DFT results

At the r²SCAN+rVV10 level, initially bare rutile GeO2(110), after replacing 1.9 O per nm² by S (surface unit cell of 1.07 nm²) (remark: sensitive to the slab's thickness) shows a highest occupied level of the slab's upper half (relative to vacuum) of -7.12 eV and a lowest unoccupied level of the slab's upper half (relative to vacuum) of -5.91 eV.
According to r²SCAN+rVV10, S/Ge(100), coverage 0.8 S nm⁻², adsorbed on the clean p(2×2) buckled-dimer reconstruction (surface unit cell of 1.28 nm²) (remark: this method missed its lab check on level shifts) has a highest occupied level of the slab's upper half (relative to vacuum) of -5.23 eV and a lowest unoccupied level of the slab's upper half (relative to vacuum) of -4.74 eV.
According to r²SCAN+rVV10, Cl-substituted OH/Si(111) (one OH atop each outermost Si, 0.9 OH per nm² replaced) (surface unit cell of 1.15 nm²) (remark: this method missed its lab check on level shifts) has a highest occupied level of the slab's upper half (relative to vacuum) of -4.61 eV and a lowest unoccupied level of the slab's upper half (relative to vacuum) of -3.50 eV.
According to r²SCAN+rVV10, GaN(0001) with 3.8 × 10¹⁴ HCl/cm² adsorbed on an initial termination of 75% Ga–OH and 25% Ga–H₂O (surface unit cell of 1.05 nm²) (remark: a rebuilt layer, which a real surface needn't reach; the polar slab has an unscreened field; the starting surface has a lower form) has a highest occupied level of the slab's upper half (relative to vacuum) of -6.91 eV and a lowest unoccupied level of the slab's upper half (relative to vacuum) of -3.30 eV.
At the HSE06//r²SCAN+rVV10 level, bare SrO-terminated tetragonal SrTiO₃(001) after adsorption of 9.9 HBr per nm² (surface unit cell of 1.21 nm²) (remark: a lower structure may exist; a rebuilt layer, which a real surface needn't reach) shows a highest occupied level of the slab's upper half (relative to vacuum) of -8.14 eV and a lowest unoccupied level of the slab's upper half (relative to vacuum) of -5.02 eV.
According to r²SCAN+rVV10, fluorinated anatase TiO2(101), with 5.2 terminal F and 5.2 bridging F per nm², after adsorbing 1.7 HF per nm² (surface unit cell of 1.16 nm²) (remark: a rebuilt layer, which a real surface needn't reach) has a highest occupied level of the slab's upper half (relative to vacuum) of -8.74 eV and a lowest unoccupied level of the slab's upper half (relative to vacuum) of -5.95 eV.
According to HSE06//r²SCAN+rVV10, diamond(100)-(2×1), with one H on each dimer atom, after replacing 15.8 H per nm² by F (surface unit cell of 1.01 nm²) (remark: r2SCAN+rVV10 missed its lab check on level shifts) has a highest occupied level of the slab's upper half (relative to vacuum) of -9.03 eV.
At the r²SCAN+rVV10 level, α-quartz SiO₂(0001), F coverage 9.7 nm⁻², following replacement of 4.2 O nm⁻² with 2 F per replaced O (surface unit cell of 1.44 nm²) shows a highest occupied level of the slab's upper half (relative to vacuum) of -9.64 eV and a lowest unoccupied level of the slab's upper half (relative to vacuum) of -2.06 eV.
According to HSE06//r²SCAN+rVV10, fluorinated MgO(111) with 13.1 bridging F per nm² and 1.1 adsorbed HF per nm² (surface unit cell of 0.92 nm²) has a highest occupied level of the slab's upper half (relative to vacuum) of -9.77 eV and a lowest unoccupied level of the slab's upper half (relative to vacuum) of -2.60 eV.
According to HSE06//r²SCAN+rVV10, a reconstructed, initially bare β-Si₃N₄(0001) surface with 2.7 HF/nm² adsorbed (surface unit cell of 1.50 nm²) (remark: a rebuilt layer, which a real surface needn't reach) has a highest occupied level of the slab's upper half (relative to vacuum) of -6.68 eV and a lowest unoccupied level of the slab's upper half (relative to vacuum) of -1.73 eV.